First-principles data

r²SCAN predicts that one impact of a neutral 50 eV Ar atom on freestanding monolayer h-BN (incident at 30° from the normal, on a line that passes 1.01 Å from N at the top and 0.24 Å from B at the top, slab at 0 K, at the moment of the greatest force on the projectile) (remark: not checked against measurements; one trajectory, not a mean) has a potential energy with respect to the substrate at rest and the projectile at infinite separation of 16.86 eV.
rev-vdW-DF2 gives CuH adsorbed on the Al/Cu-terminated (001) surface of η2-CuAl, indexed with b < c < a a q_ads (Bader) of -1.00 e, a change in work function due to adsorption of one adsorbate per 1.23 nm² of 0.19 eV and a highest harmonic vibrational frequency of the adsorbate of 1382 cm^-1.
transition-state theory on r²SCAN+rVV10 with PBEsol's prefactor gives a single Ni adatom at a B step (with a triangular microfacet) of Rh(111) (remark: this method missed its lab check on barriers; the slab's magnetism may be an artefact) a terrace diffusion hop rate per path at 25 °C of 2.2e+09 s⁻¹, a terrace diffusion hop rate per path at 100 °C of 8.9e+09 s⁻¹, a terrace diffusion hop rate per path at 250 °C of 4.5e+10 s⁻¹ and a terrace diffusion hop rate per path at 400 °C of 1.1e+11 s⁻¹.
r²SCAN-D4/SMD//B3LYP-D4 predicts that the aqueous reaction Si(CH3)2(NH2)(NHSiH3) + H2O2 → Si(CH3)2(NH2)(OOH) + SiH3(NH2) (undissociated molecules at 1 mol/L in pure water, no explicit solvent) (remark: checked against only a few measurements) has a reaction free energy at 25 °C of -33.9 kJ/mol.
BEEF-vdW on rev-vdW-DF2 geometries predicts that an ordered monolayer of the sulfonic acid C18H38O3S (R-SO3H → RSO3* + ½ H2, R = octadecyl) on clean aluminum (111) surface (remark: not checked against measurements; a thicker slab binds a little more weakly; a small difference, which magnifies errors) has a ΔE_rxn per additional molecule for a coverage change from 3.63 to 4.15 nm⁻² (exothermic if negative) of -1.3 eV and a ΔE_rxn per additional molecule for a coverage change from 4.15 to 4.84 nm⁻² (exothermic if negative) of -1.1 eV.
r²SCAN+rVV10 predicts that a single Hf adatom on Ir(100) has a nearest-neighbor Ir distance at the saddle point of the minimum-barrier hop of 2.39 Å, a Δz from the clean surface's topmost atom, at the saddle point of the hop with the lowest activation energy of 1.94 Å, a q_Bader at the saddle point of the easiest hop of 1.43 e and an adatom spin moment magnitude (Hirshfeld) at the lowest-barrier hopping saddle point of 0.00 μ_B.
RPBE//r²SCAN+rVV10 gives the etch step (*P)2(*PCl)GaCl → the surface without it + GaCl(g) (GaCl leaving; once the site has reacted with 1 Cl2) on clean GaP(110) (lateral cell area of 1.25 nm²) (remark: not checked against measurements) an energy change of reaction through to fully separated products of 1.81 eV and a reaction energy of the product desorption step of 0.55 eV.
r²SCAN molecular dynamics predicts that the recoil ejection of AlF from the surface of AlN(0001) with three F for every four top Al atoms (Al at z_top − 1.81 Å (z_top = highest atom), AlF kicked as one unit along the outward normal with its shared ligands, bonded to the surface via 3 Al-N and 1 F-Al, A = 1.00 nm², T = 0 K, 13.7 eV recoil, single trajectory) has an AlF2 desorption angle, measured from the normal as it comes clear of 45 degrees, an in-plane translational energy of AlF2 on leaving the surface of 0.54 eV, a rovibrational kinetic energy of AlF2 as it clears the surface of 0.42 eV, an E_kin of the slab at the instant the ejected AlF2 clears the surface of 1.89 eV and a maximum atomic displacement in the slab as the AlF2 clears the surface of 0.89 Å.
r²SCAN ΔSCF on r²SCAN+rVV10 geometries predicts that a surface O atom (bonded to 2 Ta, and to Hf of the adsorbate; 1.9 Å below the adsorbate-free surface's top heavy atom) beside the adsorbed product of the step O-H* + O-Hf(NEtMe)3* → (O)2Hf(NEtMe)2* + HNEtMe (earlier: Hf(NEtMe)4 binds at O-H and loses NEtMe as HNEtMe) on amorphous Ta2O5 with 4.7 OH groups/nm² (adsorbed at an areal density of 0.79/nm²) (remark: its lab check passed, but had no case like this; one small patch, and a learned potential made the glass; the surface is metastable, as it has a lower form; the product may have lower forms) has an O 1s binding energy (referenced to the vacuum level of the adsorbate-free surface, calibrated to one measured line) of 535.12 eV, an O 1s BE shift from the substrate signal of -0.11 eV, an initial-state component of the O 1s binding energy shift with respect to the substrate line of -0.25 eV and a final-state component of the O 1s CLS (referenced to the substrate line) of 0.14 eV.
HSE06 gives an As vacancy near the interface of pseudomorphic Al0.25Ga0.75As on GaAs(001) (0.7 Å into the GaAs from interface 1, at a site bonded to 4 Ga) (remark: one site in one model; this method missed its lab check) an energy of the +1/-1 transition level relative to the valence-band edge of GaAs of 0.67 eV, an EC − Et (+1/-1, GaAs) of 0.58 eV, an energy of the +1/-1 transition level relative to the valence-band edge of Al0.25Ga0.75As of 0.81 eV and an EC − Et (+1/-1, Al0.25Ga0.75As) of 0.76 eV.
DD-PBE0 on HSE06 geometries gives the C-Mg pair (C_O–Mg_Zr) in baddeleyite (ZrO2) (charge +1, spin 1/2, on the O site with 3 Zr at a mean 2.09 Å, about C1 symmetry, nucleus: Zr with 7 O at 2.05 to 2.30 Å, 3.0 Å from the atom with the most spin) (remark: this charge is never the stable one; the isotropic part lacks core polarization) a b(⁹¹Zr) (axial hf coupling, A∥ = a + 2b) of -3.33 MHz.
r²SCAN ΔSCF on r²SCAN+rVV10 geometries predicts that an O atom (bonded to C, and to Ti of the surface; accepting an H bond from O) of intact adsorbed hexafluoroacetylacetone (enol) on TiN(111) with NH adsorbed at 100% of the lattice positions that the next N atoms would occupy (adsorbed at an areal density of 1.08/nm²) (remark: not checked against measurements; an idealized termination; a bond of the surface opens) has a core-level O 1s binding-energy shift (relative to O bonded to C in gaseous Hhfac, after adding the adsorbate-free surface's work function) of -4.86 eV, an initial-state part of the O 1s shift (relative to O bonded to C in gaseous Hhfac, after adding the adsorbate-free surface's work function) of -2.76 eV and a final-state (screening) part of the O 1s shift (relative to O bonded to C in gaseous Hhfac, after adding the adsorbate-free surface's work function) of -2.10 eV.
RPBE//rev-vdW-DF2 predicts that AlH(CH3)* on Al/Rh-terminated RhAl(110) precovered with 5.9 Cl*/nm² (simulation cell of 1.01 nm² in the surface plane) (remark: the same calculation in rev-vdW-DF2 missed its lab check on clean surfaces; a bond is so stretched that an adsorbate may be little more than its pieces) has an adsorption energy penalty vs. the clean surface (positive = weaker binding) of 0.15 eV.
r²SCAN gives the vacancy-H pair (v_Si–H_i) in α-quartz SiO2 in P3221, no. 154 (net spin moment: 0 μB for charge -1, 1 μB for charge -2) (remark: a lower electronic state was found; one charge is never the lowest (negative U); one vibration describes it poorly; such barriers missed their lab check, and real ones can be far lower) an Eb,n (classical, CC diagram, q = -1 before capture) of 0.11 eV.
r²SCAN gives an O atom (bonded to 3 Ga; 2.89 Å from the defect) at an O vacancy holding two H (charge +2; as one H on metal and a hydroxyl; the missing O was bonded to 2 Ga and 1 Zn; nearest metals Zn at 1.7 Å, Ga at 1.8 Å, Ga at 3.0 Å, Ga at 3.1 Å and Ga at 3.6 Å) in a-Ga-Zn-O (cation ratio Ga:Zn = 1:1) (remark: such values missed their lab check; a learned potential made the glass; includes a lasting rearrangement of the glass) a ¹⁷O quadrupole coupling constant (C_Q) of 5.22 MHz and an electric-field-gradient (EFG) asymmetry η of 0.17.
rev-vdW-DF2 gives CH3CCH adsorbed on Al/Ni-terminated NiAl(110) precovered with 5.3 Al(CH3) per nm² (0.94 nm² cell) (remark: this method missed its lab check on clean surfaces) an adsorption energy (negative values indicate binding) of -1.77 eV and an adsorption energy penalty vs. the clean surface (positive = weaker binding) of 0.23 eV.
PBEsol on r²SCAN geometries predicts that Cu migration by the vacancy mechanism in NiSi2 in Fm-3m (on Ni's site, paired with a vacancy of Ni) (remark: not checked against measurements; an upper bound; activation energies built on it missed their lab check) has a barrier to long-range 3D migration of 3.18 eV and a peak energy of the highest impurity–vacancy exchange step, measured from the most strongly bound impurity–vacancy pair of 2.49 eV.
rev-vdW-DF2 gives an ordered monolayer of the phosphonic acid C12H11O3P (R-PO(OH)2 → RPO3H* + ½ H2, R = biphenyl-4-yl) on clean nickel (111) surface (Γ = 3.21 molecules nm⁻², 1/cell) (remark: not checked against measurements; uncertain by about 0.2 μB) an adsorption-induced change in the spin magnetic moment of the ferromagnetic slab of 0.3 μB per molecule.
r²SCAN gives the Sr-Li pair (Sr_Hf–Li_i) in monoclinic HfO2 in P21/c, no. 14 (spin magnetic moments of 1 and 0 μB in charge states 0 and -1, respectively, metastable in charge state -1) (remark: one charge is never the lowest (negative U)) a generalised configuration coordinate offset ΔQ between the 0 and -1 charge states of 4.58 amu^½ Å and a largest shift in atomic position between the relaxed 0 and -1 charge states of 0.29 Å.
r²SCAN gives one extra Re atom in WN in Pm-3m, no. 221 (kick-out configuration on an W site) a partial charge on rhenium from Bader analysis of 0.90 e, a μ(Re) of 0 μ_B, an Ω_rel of 8.0 Å^3 and a shortest Re-N interatomic distance of 2.05 Å.
HSE06 gives Ge substituting for As (Ge_As) in Al2SbAs in P-4m2, no. 115 (alloy with an ordered atomic arrangement) a minimum Ge–Al interatomic distance in charge state 0 of 2.46 Å and an off-center displacement of Ge (charge state 0) of 0.03 Å.
r²SCAN gives an H atom (of a hydroxyl; nearest O at 0.987 and 1.73 Å; its O has Zn at 2.01 Å (which has 4 O), Zn at 2.04 Å (4 O), Zn at 2.24 Å (5 O)) at interstitial H (charge -1; as a hydroxyl; nearest metals Zn at 2.3 Å, Zn at 2.3 Å, Ga at 2.4 Å, Zn at 2.4 Å and Zn at 2.6 Å) in amorphous Ga-Zn oxide (Ga:Zn = 1:5) (remark: such values missed their lab check, which had only other elements; a learned potential made the glass; it may ionize in a larger cell; metals trap two of the electrons, and in HSE06 such forms are almost never as stable as charge +1) a C_Q(²H) of 0.223 MHz and an electric-field-gradient (EFG) asymmetry η of 0.09.
harmonic transition-state theory on rev-vdW-DF2 predicts that the reaction AlI3* + NiCl2* → AlClI3* + NiCl* on the Al-terminated Ni2Al3(10-11) surface (remark: this method missed its lab check on barriers; an adsorbate has partly split; further bonds break past the saddle) has a 300 °C reverse rate constant per site at unit coverages, log10(k/s⁻¹) of 5.4.
PBEsol on r²SCAN geometries gives Re substituting for vanadium (Re_V) in V2AlC in P63/mmc, no. 194 (remark: not checked against measurements) a heat of solution of rhenium (references: bulk Re and bulk V) of 0.93 eV.
PBEsol gives a kink in a step parallel to the [1-11] direction on the (110) facet of RuAl in Pm-3m, no. 221 (unreconstructed vicinal (6 5 -2), kink separation 8.6 Å, terrace width 8.0 Å, kink Al excess of −0.5 atoms relative to crystal and terraces, Al atoms of coordination 10 (neighbours within 3.09 Å), averaged) an atomic shift from the bulk-truncated position perpendicular to the vicinal plane (positive toward the vacuum) of -0.02 Å and a mean signed deviation of bond lengths from their bulk values of -0.8 %.
HSE06-D3(BJ) on r²SCAN+rVV10 geometries gives one Si atom on free-standing pristine graphene (where it lands) a net magnetic moment of 2 μ_B.
r²SCAN gives Li on Ga's site next to Mn on Ga's site in wurtzite GaN in P63mc (charge -1, Cs symmetry, local vibrational mode: the 3rd highest of 7, mostly of atoms other than the defect's Li, in a phonon gap) (remark: its lab check passed, but had no case like this) a harmonic frequency shift on replacing the defect's ⁷Li with ⁶Li of 1.9 cm^-1 and a harmonic ¹⁴N → ¹⁵N isotope shift for an N atom 2.02 Å from the defect Li atom of -5.3 cm^-1.
r²SCAN+rVV10//rev-vdW-DF2 predicts that the conversion of surface-bound WBr5 and AlH2 into surface-bound WBr4 and AlH2Br on W(110) (remark: this method puts whole depositions too far uphill) has a reaction energy with each species adsorbed separately of -1.05 eV.
LAK with a full core hole on r²SCAN geometries gives an O atom (neighbours Zn at 1.92 Å (which has 4 O), Zn at 2.01 Å (4 O), Zn at 2.03 Å (4 O), Zn at 2.18 Å (5 O)) in a-In-Zn-O (cation ratio In:Zn = 1:5) (pristine structure from quench run 5, 1 eV line broadening, absolute energy scale set by the measured peak of ZnO) (remark: such values missed their lab check; a learned potential made the glass) a rising-edge energy at 0.25 Mb in the O K-edge absorption spectrum of 531.46 eV, a normalized first moment of the O K-edge XAS spectrum over 528–548 eV of 538.52 eV, an O K-edge XAS peak position (1st of 4 peaks) of 535.0 eV, an O K-edge XAS peak position (peak 2 of 4) of 537.5 eV, an O K-edge XANES peak position (peak 3 of 4) of 542.4 eV and an energy of the 4th of 4 peaks in the oxygen K-edge X-ray absorption spectrum of 545.5 eV.
r²SCAN gives an O atom (neighbours Zn at 2.03 Å (which has 4 O), In at 2.10 Å (5 O), Zn at 2.17 Å (5 O), In at 2.17 Å (6 O); 3.36 Å from the defect) at an O vacancy (charge 0; the missing O was bonded to 2 In and 2 Zn; nearest metals Zn at 1.4 Å, In at 1.8 Å, Zn at 1.9 Å, In at 2.5 Å and In at 3.5 Å) in amorphous In-Ga-Zn oxide (In:Ga:Zn = 2:1:3) (remark: such values missed their lab check; a learned potential made the glass) a ¹⁷O quadrupole coupling constant (C_Q) of 1.94 MHz and an electric-field-gradient (EFG) asymmetry η of 0.52.
rev-vdW-DF2 predicts that the reaction CHC* → CH* + C* on Si-terminated HfSi(210) (axes b < c < a) (remark: not checked against measurements; the surface itself rearranges) has a reaction energy with each species adsorbed separately of 0.26 eV.
r²SCAN predicts that a Ga atom (bonded to 4 O; 2.87 Å from the defect) at an O vacancy (charge +2; the missing O was bonded to 3 Ga; nearest metals Ga at 2.2 Å, Ga at 2.2 Å, Ga at 2.8 Å, Ga at 2.9 Å and Ga at 3.5 Å) in a-In-Ga-O (cation ratio In:Ga = 1:1) (remark: such values missed their lab check; a learned potential made the glass) has a C_Q(⁷¹Ga) of 7.8 MHz and an electric-field-gradient (EFG) asymmetry η of 0.85.